{"compound": "Ga4SiO8", "space_group": "C2/m", "method": "LDA", "calculated energy gap [eV]": 2.66}
{"compound": "TiVGe", "space_group": "Pmmn, orthorhombic", "method": "PET-OMAD-S (machine-learned potential)", "remark": "doubtful: it relaxed to a cell whose proportions differ from the given one's by over 8%", "incompressibility [GPa]": 150}
{"compound": "LiCuSe", "space_group": "P-6m2, hexagonal", "method": "HSE06", "mass density [g/cm^3]": 4.548, "nearest-neighbor distance averaged over all atoms [Å]": 2.566, "unit cell dimension a [Å]": 4.046, "cell length c [Å]": 3.850, "mean Li-site bond distance (CN = 12) [Å]": 3.027}
{"compound": "FrCsPb2F6", "space_group": "Fm-3m, cubic", "method": "B3LYP", "softest optical mode frequency at q = 0 (negative if unstable) [cm⁻¹]": -54.64}
{"compound": "KNa2ZnH5", "space_group": "Immm, orthorhombic", "method": "r²SCAN", "volume [Å³/atom]": 12.9}
{"compound": "RbKHgP", "space_group": "P63mc, hexagonal", "method": "PBEsol", "N(E) within ~0.2 eV of EF [states/eV per atom]": 0.740, "stiffness matrix element C11 [GPa]": 14.07, "stiffness matrix element C12 [GPa]": 26.56, "stiffness matrix element C13 [GPa]": 9.85, "stiffness matrix element C33 [GPa]": 22.61, "stiffness matrix element C44 [GPa]": 9.92}
{"compound": "Zr2CSb", "space_group": "R-3m, rhombohedral", "method": "r²SCAN", "mass density [g/cm^3]": 7.185, "nearest-neighbor distance averaged over all atoms [Å]": 2.514, "unit cell dimension a [Å]": 3.470, "cell length c [Å]": 21.02, "mean Zr-site bond distance (CN = 3) [Å]": 2.333}
{"compound": "CuSnP2", "space_group": "I-42d", "method": "r²SCAN", "remark": "without LO-TO splitting", "ω_max(Γ) [cm⁻¹]": 326}
{"compound": "CSi3", "space_group": "P3m1, trigonal", "method": "GAM", "volume [Å³/atom]": 14.6}
{"compound": "BiSbV2O8", "space_group": "P2, monoclinic", "method": "AK13", "electron effective mass [m_0]": 1.47}
{"compound": "ordered SnCdSe0.5Te1.5", "space_group": "R3m, rhombohedral", "system": "with the lattice vectors of Sn2Ge2SeTe3", "method": "HSE06", "calculated energy gap [eV]": 0.00}
{"compound": "La4Ga2Pb3Ge3", "space_group": "C2, monoclinic", "method": "PET-OMAD-S (machine-learned potential)", "volume [Å³/atom]": 27.0}